Within r2SCAN, Ti2Ag2ZnF14 in C2/m is found to have a cell volume per atom of 13 Å³/atom.
Fe5Mn3 in I4/mmm was studied in HSE12 (remark: doubtful: it relaxed to a cell whose proportions differ from the given one's by over 8%), where its net magnetization equals 3.5 μB/atom.
V5Se4 in I4/m (+1.5% uniaxial strain along [100]) was studied in PBEsol, where its D(E) averaged from about 0.2 eV below to about 0.2 eV above E_F equals 0.707 states/eV per atom, its strain energy E_s equals 1.217 meV/atom and its uniaxial stress (+ tensile, − compressive) equals 1.884 GPa.
PtHg7 in Fm-3m was studied in vdW-DF-cx, where its D(E) averaged from about 0.2 eV below to about 0.2 eV above E_F equals 0.440 states/eV per atom.
SrPbH6 in R-3 was studied in PET-MAD-S 1.6 (machine-learned potential), where its enthalpy of formation equals 0.2 eV/atom.
Within PBEsol, MnCo2In in Fm-3m is found to have an enthalpy of formation of 0.1 eV/atom.
SbPSe4 in P-1 was studied in HSE06+D3, where its CBM effective mass equals 0.48 mₑ.
Within WC, Ge2SiN4 in Fd-3m (-2.25% biaxial strain in the (001) plane) is found to have a calculated energy gap of 1.5 eV.
Within HSEsol, Ta7In in Cmmm is found to have a D(E) averaged from about 0.2 eV below to about 0.2 eV above E_F of 0.588 states/eV per atom.
Ir8Li3HgGe4 in I4/mmm was studied in PBEsol, where its enthalpy of formation equals -0.1 eV/atom.
MgSn3N4 in Pm-3m was studied in PET-OMat-S (machine-learned potential) (remark: without LO-TO splitting), where its highest phonon wavenumber at q = 0 (without LO–TO splitting) equals 394 1/cm.
ZrSiC2 in P3m1 was studied in r2SCAN, where its calculated lowest direct bandgap equals 0.602 eV.
Within PBEsol+DMFT, Ca4Ni4Al in C2/m is found to have a maximum dynamically screened moment of a d shell in the paramagnetic state of 0.059 μ_B, a maximum equal-time d-shell moment of 0.925 μ_B and a quasiparticle mass renormalization of 1.206.
Within HSE06, AgCuAlInSe4 in I-4 is found to have an enthalpy of formation of -0.7 eV/atom.
zinc fluorotitanate in Fm-3m (at 4 GPa) was studied in LC-ωPBE, where its calculated lowest direct bandgap equals 12.25 eV.
YRu3B2 in P6/mmm was studied in PET-OMat-S (machine-learned potential), where its enthalpy of formation equals -0.5 eV/atom.